DFT results

| Formula | Case | Theory | Remark | Sr 3d core-level shift relative to the perfect crystal [eV] |
|---|---|---|---|---|
| antiferrodistortive strontium titanium trioxide | vacancy–H complex (V$_\text{Sr}$–H$_\text{i}$), charge -1, atom: Sr with 12 O at 2.67 to 2.86 Å, 3.9 Å from the defect | HSE06 ΔSCF on r2SCAN geometries | such values missed their lab check, which had only other elements | 0.09 |